Calculated properties

Within DFT (PBEsol), CuZr (Cm) (+1% biaxial strain in the (001) plane, other dimensions held) is found to have an electronic DOS in a window of about ±0.2 eV centered on the Fermi energy of 1.016 states/eV per atom. orthorhombic TaCr₂CN₂ (Amm2) was studied in DFT (PBEsol), where its electronic DOS in a window of about ±0.2 eV centered on the Fermi energy equals 0.421 states/eV per atom, its spin polarisation near the Fermi level equals 29.40 % and its max. atomic spin moment m_s equals 0.363 μB. tetragonal LaTaTe (P4/nmm) (at 4 gigapascals) was studied in DFT (PBE), where its electronic DOS in a window of about ±0.2 eV centered on the Fermi energy equals 1.510 states/eV per atom. orthorhombic LiGa₂As₂ (Cmmm) was studied in DFT (LDA) (remark: doubtful), where its electronic DOS in a window of about ±0.2 eV centered on the Fermi energy equals 0.416 states/eV per atom. PdFe2Co (P-6m2) was studied in revPBE, where its electronic DOS in a window of about ±0.2 eV centered on the Fermi energy equals 1.218 states/eV per atom, its Fermi velocity averaged over the Fermi surface equals 2.359 10⁵ m/s, its spin polarisation near the Fermi level equals -74.47 % and its max. atomic spin moment m_s equals 2.679 μB. trigonal GeReSe₄ (P3m1) (at 0.5 gigapascals) was studied in DFT (PBE), where its electronic DOS in a window of about ±0.2 eV centered on the Fermi energy equals 0.603 states/eV per atom, its spin polarisation near the Fermi level equals 62.40 % and its max. atomic spin moment m_s equals 0.795 μB. Within DFT (PBE), rock-salt ZrC (Fm-3m) is found to have an electronic DOS in a window of about ±0.2 eV centered on the Fermi energy of 0.153 states/eV per atom, a Fermi velocity averaged over the Fermi surface of 5.610 10⁵ m/s, a G_H of 166.1 GPa, a VRH Young's modulus of 399.7 GPa, a second-order elastic constant C11 of 470.3 GPa and a second-order elastic constant C12 of 102.1 GPa. Measurements on it find a shear modulus of 172 GPa (single crystal, 298 K, carbon-deficient, C/Zr 0.94-0.89), a Young's modulus of 388 GPa (cubic, NaCl-type), a C11 of 470 GPa (rock salt (B1)) and a C12 of 98.7 GPa (single crystal, 298 K, carbon-deficient, ZrC0.89 to ZrC0.94). Within DFT (PBEsol), orthorhombic Fe₃Co₂Ni (Cmmm) (-3% [100] uniaxial strain) is found to have an electronic DOS in a window of about ±0.2 eV centered on the Fermi energy of 0.966 states/eV per atom, a spin polarisation near the Fermi level of -61.57 %, a max. atomic spin moment m_s of 2.620 μB, an E(ε) − E(0) of 3.241 meV/atom and an applied uniaxial stress (σ > 0 for tension) of -2.461 GPa. trigonal PtWS₂Te₂ (P3m1) was studied in r2SCAN+rVV10, where its electronic DOS in a window of about ±0.2 eV centered on the Fermi energy equals 0.490 states/eV per atom. Ta2NbMoP4 (P3m1) (+4.5% biaxial strain in the (0001) plane) was studied in WC, where its electronic DOS in a window of about ±0.2 eV centered on the Fermi energy equals 0.281 states/eV per atom, its E(ε) − E(0) equals 53.29 meV/atom and its ⟨σ_∥⟩ (tension positive) equals 11.79 GPa. orthorhombic Fe₃Co₄Pt (Cmmm) (uniaxially strained by +2.4% along [001], zero transverse strain) was studied in DFT (PBEsol), where its electronic DOS in a window of about ±0.2 eV centered on the Fermi energy equals 0.655 states/eV per atom, its spin polarisation near the Fermi level equals -50.52 %, its max. atomic spin moment m_s equals 2.771 μB, its E(ε) − E(0) equals 6.587 meV/atom and its applied uniaxial stress (σ > 0 for tension) equals 8.221 GPa. trigonal Ti₃Se₄Te₂ (P-3m1) (with the lattice vectors of Ti₃S₄Te₂) was studied in DFT (r2SCAN), where its electronic DOS in a window of about ±0.2 eV centered on the Fermi energy equals 0.354 states/eV per atom. orthorhombic PtNiGe₂ (Pmc2₁) (uniaxially strained by +2.4% along [010], zero transverse strain) was studied in PBE+SOC, where its electronic DOS in a window of about ±0.2 eV centered on the Fermi energy equals 0.305 states/eV per atom. trigonal TaWN₂ (P3m1) (ε_biax = -0.8% in the (0001) plane) was studied in r2SCAN+rVV10, where its electronic DOS in a window of about ±0.2 eV centered on the Fermi energy equals 0.581 states/eV per atom. Within TPSS, MoCrSi2 (P21) (+1.6% biaxial strain in the (100) plane, other dimensions held) is found to have an electronic DOS in a window of about ±0.2 eV centered on the Fermi energy of 0.924 states/eV per atom. D022-TiGa₃ (-2% [110] uniaxial strain) was studied in DFT (PBE), where its electronic DOS in a window of about ±0.2 eV centered on the Fermi energy equals 0.353 states/eV per atom, its Fermi velocity averaged over the Fermi surface equals 5.670 10⁵ m/s, its E(ε) − E(0) equals 5.326 meV/atom and its applied uniaxial stress (σ > 0 for tension) equals -5.168 GPa.